[r2SCAN on r2SCAN+rVV10 geometries] free-standing HfO2 slab (parent phase: monoclinic P21/c, orientation: (-101), cation layers: 8), each surface carrying 3 added H2O per 35 Å² (remark: not checked against measurements; sensitive to the arrangement of H): abs(E_vac(top face) − E_vac(bottom face)) = 0.07 eV
[ωB97M-V//r2SCAN+rVV10] AlMe2Cl adsorbed on fluorinated wurtzite ZnO(0001), with 5.6 bridging F per nm², associative (non-dissociative) adsorption at 0.92 nm⁻² (remark: not checked against measurements; the slab has an unscreened polarization field; counts from the monomer, though the vapour can be largely dimers; at best metastable, as a reacted form is lower in r2SCAN+rVV10; a bond of the surface opens): adsorption energy, defined as E(adsorbate/surface) − E(surface) − E(free adsorbate) = -2.49 eV
[r2SCAN+rVV10] Nb in place of Ga at the 180° domain wall on (10-10) in wurtzite GaN, the zigzag inversion boundary IDB*, charge +2, one defect per 99 Å² of wall, wall moving held flat (remark: not checked against measurements): E_b of the pristine domain wall (same wall area) = 3.439 eV
[HSE06-D3(BJ)//r2SCAN+rVV10] otherwise clean Si(001)-(2×1) with a Ge top layer, reaction SiHCl* → SiCl* + H* (decomposition of an adsorbed fragment; the group's H moves to a surface Ge atom that is bonded to its site) bridging neighbouring atoms of two dimers in one row (Ge and Ge), lateral cell area of 2.36 nm² (remark: r2SCAN+rVV10 missed its lab check on barriers; a state with two lone dangling bonds may have a lower, spin-polarized form): reaction barrier referenced to the starting point of the path = 1.03 eV, reverse reaction barrier = 0.82 eV
[RPBE-D3//r2SCAN+rVV10] acetic acid adsorbed on bare bixbyite In2O3(111), coverage 0.56 per nm², reacted: split into C2H3O2 (on In) and H (on O), 1 O-H bond opened (remark: other products may be lower): E_ads for reactive adsorption from the gas phase (negative if exothermic) = -2.00 eV
[PBEsol + transition-state theory with r2SCAN vibrations] surface Al vacancy on C2/m CuAl(100) with Al/Cu termination, ideally cleaved surface, lowest-energy termination, cell angle β = 125° (remark: the same calculation in r2SCAN missed its lab check on pure metals' adatoms; its lowest form is Al vacancy plus Cu vacancy plus Cu adatom; this ideal face wouldn't be stable in equilibrium): log₁₀(D_⊥ / cm² s⁻¹) of the defect at 300 °C, perpendicular to [0-10] = -17.2, log10 of the surface diffusion coefficient for mass transport times layer thickness, δD_s in cm³/s, at 100 °C across [0-10] for the stoichiometric crystal = -43.4, log10 of the surface diffusion coefficient for mass transport times layer thickness, δD_s in cm³/s, at 300 °C across [0-10] for the stoichiometric crystal = -30.9, log10 of the surface diffusion coefficient for mass transport times layer thickness, δD_s in cm³/s, at 400 °C across [0-10] for the stoichiometric crystal = -27.4
[r2SCAN+rVV10] tetragonal (P42/nmc) ZrO2 with Ga on 6.25% of the cation sites and compensating vacancies on 1.56% of the O sites, clamped to the polar phase's (001) plane at -3% biaxial strain, in its own lowest orientation, one quasi-random Zr30Ga2O63 cell (remark: not checked against measurements): shortest edge length of the pseudo-cubic unit cell = 4.899 Å, length of the middle pseudocubic axis = 5.103 Å, pseudocubic long-axis length = 5.243 Å
[LAK on r2SCAN geometries] amorphous oxide with a metal composition of In:Ga:Zn = 1:3:2, Ga atom (bonded to 5 O; 3.84 Å from the defect) at an O vacancy holding one H (charge +1; as H on metal; the missing O was bonded to 2 In, 1 Ga and 1 Zn; nearest metals In at 2.1 Å, In at 2.2 Å, Ga at 2.2 Å, Zn at 2.6 Å and Zn at 3.6 Å) (remark: such values missed their lab check; a learned potential made the glass): ⁷¹Ga NMR quadrupolar coupling parameter C_Q = -12.0 MHz
[ωB97X-D3(BJ)] gaseous InMe2I⁺, doublet, cation of: iododimethylindium: zero-point vibrational energy = 1.980 eV
[DD-RSH-CAM] In4AsP3 in P-43m, interstitial Al, an ordered alloy (remark: a lower state may be missing; this method missed its lab check): trap level E_t − E_v (3+/2+) = 0.71 eV, trap depth E_c − E_t (3+/2+) = 0.46 eV, trap level E_t − E_v (2+/1+) = 1.06 eV, trap depth E_c − E_t (2+/1+) = 0.12 eV
[r2SCAN+rVV10] Cu2O(100) with 5.6 bridging OH per nm² (a model of copper's native oxide), reaction C2H3O2* + H2O → AcOH + OH* at a full inhibitor layer of acetic acid (bound by AcOH + OH* → C2H3O2* + H2O; 5.6 per nm²), 1.43 nm² cell (remark: the reference surface relaxed to a lower form): r(O–Cu) for the bond formed, product structure = 1.84 Å
[r2SCAN+SOC] tetragonal As2LaRu2 in I4/mmm, no. 139, r2SCAN-relaxed structure: ballistic-limit conductance per cross-sectional area, current crossing the (001) plane = 0.662 ×10¹⁵ S/m², ballistic-limit conductance per cross-sectional area, current crossing the (100) plane = 0.387 ×10¹⁵ S/m², ballistic-limit conductance per cross-sectional area, current crossing the (110) plane = 0.372 ×10¹⁵ S/m², ballistic-limit conductance per cross-sectional area, current crossing the (101) plane = 0.447 ×10¹⁵ S/m², ballistic-limit conductance per cross-sectional area, current crossing the (111) plane = 0.413 ×10¹⁵ S/m²
[r2SCAN on r2SCAN+rVV10 geometries] a free-standing (110) film of 8 cation layers cut from polar orthorhombic (Pca21) Hf0.5Zr0.5O2, polar axis c, Hf and Zr in alternate planes, 1×2 cell, bare (remark: not checked against measurements): surface energy (mean of both faces) = 1.72 J/m², energy above the bulk monoclinic (P21/c) polymorph = 549.9 meV per cation, ΔE_bulk of the parent phase relative to the m-phase (P21/c) = 55.3 meV per cation, abs(E_vac(top face) − E_vac(bottom face)) = 0.00 eV
[ωB97M-V//ωB97X-D3(BJ)] gas-phase dissociation Cu(acac)(N2) → Cu(N2) + acac, acac: acetylacetonato (remark: not checked against measurements; a ligand is only loosely held, with no true bond): bond dissociation energy at 0 K = 4.06 eV
[r²SCAN] amorphous Ga2O3, O atom (bonded to 3 Ga; 3.98 Å from the defect) at an O vacancy (charge +2; the missing O was bonded to 3 Ga; nearest metals Ga at 2.6 Å, Ga at 2.8 Å, Ga at 2.8 Å, Ga at 3.0 Å and Ga at 3.2 Å) (remark: not checked against measurements; a learned potential made the glass; without the cell's charged background, about 0.2 eV higher per unit of positive charge; with the core hole its sign may differ): initial-state O 1s core-level binding energy shift relative to the O average in the defect-free film = 0.17 eV, initial-state O 1s core-level shift (CLS) from the same atom's binding energy in the pristine structure = 0.05 eV
[scalar-relativistic ωB97M-V] isolated Rb⁰–Re⁰ atom pair, energy: CM frame, scattering: classical, potential: repulsive part, state: lowest found (remark: not checked against measurements): momentum-transfer cross section at 100 eV = 5.08 Å², momentum-transfer cross section at 300 eV = 3.26 Å², momentum-transfer cross section at 1000 eV = 1.84 Å², momentum-transfer cross section at 3000 eV = 1.02 Å²
[HSE06] alpha-Al2O3 in R-3c, no. 167, H_i–V_Al pair, charge 0, spin 1, about C1 symmetry, nucleus: O with 3 Al at 1.80 to 1.88 Å, 2.8 Å from the atom with the most spin (remark: the ground state is unsure): atomic p spin population ρ_p (PAW sphere) = 0.045 electrons
[ωB97X-D3(BJ)] gaseous In(NHMe)3⁻, doublet, anion of: tris(methylamido)indium: Hirshfeld charge of the indium atom = 0.23 e, Hirshfeld charge on each methylamido ligand = -0.41 e, Hirshfeld N_α − N_β for the In atom = 0.65, Hirshfeld spin population on each methylamido ligand = 0.12
[r2SCAN+rVV10] cation-anion co-doped ZrO2 (Sc on 6.25% of metal sites, F on 3.12% of anion sites) in the antipolar orthorhombic Pbca phase, zero external stress, random alloy modelled by one Zr30Sc2O62F2 SQS: effective coordination number around Sc = 7.0, mean interatomic distance from Sc to its bonded neighbors = 2.154 Å, effective coordination number around Zr = 6.8, mean interatomic distance from Zr to its bonded neighbors = 2.148 Å, effective coordination number around O = 3.5, mean interatomic distance from O to its bonded neighbors = 2.145 Å
[r2SCAN-D4//ωB97X-D3(BJ)] Cl atom elimination from SiFCl2 upon gas-phase electron capture to leave the SiFCl⁻ anion (remark: not checked against measurements): thermochemical threshold at 0 K = 2.14 eV
[ωB97M(2)//PBE0-D3(BJ)] gas-phase reaction AlCl(OH)2 → AlCl(OH) + OH (remark: not checked against measurements): DH_298 (bond dissociation enthalpy) = 532.6 kJ/mol
[r2SCAN+rVV10] a-SiO2 with OH coverage of 4.1 nm⁻², N atom (in a molecule with no bond to the surface; bonded to 2 C; accepting an H bond from O) of intact adsorbed imidazole, areal coverage of 0.69 per square nanometer (remark: one small patch, and a learned potential made the glass; the surface is metastable, as it has a lower form): smallest bonded N–C distance = 1.32 Å, largest bond length d(N–C) = 1.38 Å, H···A distance as acceptor A in O–H···A = 1.60 Å, height z (z = 0 at the top heavy atom of the adsorbate-free surface) = -0.4 Å
[binary-encounter-Bethe (BEB) theory on Hartree-Fock orbitals with an ωB97M-V threshold] gaseous BOF, name: fluorooxoboron (remark: not checked against measurements): Maxwell-averaged electron ionisation rate coefficient ⟨σv⟩ at T_e = 2 eV = 2e-17 m³/s, Maxwell-averaged electron ionisation rate coefficient ⟨σv⟩ at T_e = 3 eV = 2.6e-16 m³/s, Maxwell-averaged electron ionisation rate coefficient ⟨σv⟩ at T_e = 5 eV = 2.5e-15 m³/s, Maxwell-averaged electron ionisation rate coefficient ⟨σv⟩ at T_e = 10 eV = 1.8e-14 m³/s
[r2SCAN+rVV10] a rearranged form of hydroxylated hexagonal La2O3(0001), with OH, after adsorbing 6.7 HCl per nm², 1.20 nm² cell (remark: a rebuilt layer, which a real surface needn't reach; from a provisional projection): mean ICOHP of the intact La–O back bonds before modification, for surface La bonded to 1 Cl of the added atoms = -3.22 eV, avg. ICOHP (La–O back bonds, intact), after modification, surface La bound to 1 added Cl = -3.46 eV